With r²SCAN, we obtain for the 155Gd Mössbauer spectrum of monoclinic Gd2WO6 in No. 15 a site-averaged isomer shift δ_IS (rel. to SmPd3 source) of 0.56 mm/s.
With r2SCAN+rVV10, we obtain for the 155Gd Mössbauer spectrum of monoclinic CaGd2Po4 in No. 10 a site-averaged isomer shift δ_IS (rel. to SmPd3 source) of 0.54 mm/s.
With r²SCAN, we obtain for the 155Gd Mössbauer spectrum of cubic Gd4PdCd in No. 216 a site-averaged isomer shift δ_IS (rel. to SmPd3 source) of 0.12 mm/s.
Calculations on the 155Gd Mössbauer spectrum of orthorhombic LaGd3O4Br4 in No. 38 with r2SCAN+rVV10 yield a site-averaged isomer shift δ_IS (rel. to SmPd3 source) of 0.53 mm/s.
With r²SCAN, we obtain for the 155Gd Mössbauer spectrum of triclinic Gd5Mo2O12 in No. 1 a site-averaged isomer shift δ_IS (rel. to SmPd3 source) of 0.53 mm/s.
With r²SCAN, we obtain for the 155Gd Mössbauer spectrum of Gd2MoO3(SeO3)3 in P-1 a site-averaged isomer shift δ_IS (rel. to SmPd3 source) of 0.58 mm/s.
With r²SCAN, we obtain for the 155Gd Mössbauer spectrum of trigonal Gd6MnSi2S14 in No. 143 a site-averaged isomer shift δ_IS (rel. to SmPd3 source) of 0.60 mm/s.
Calculations on the 155Gd Mössbauer spectrum of monoclinic Gd4BC2Br3 in No. 11 with r²SCAN yield a site-averaged isomer shift δ_IS (rel. to SmPd3 source) of 0.47 mm/s.
With r²SCAN, we obtain for the 155Gd Mössbauer spectrum of trigonal Ba3GdFe2O9 in No. 156 a site-averaged isomer shift δ_IS (rel. to SmPd3 source) of 0.38 mm/s.
Calculations on the 155Gd Mössbauer spectrum of triclinic Gd7CoI12 in No. 1 with r2SCAN+rVV10 yield a site-averaged isomer shift δ_IS (rel. to SmPd3 source) of 0.49 mm/s.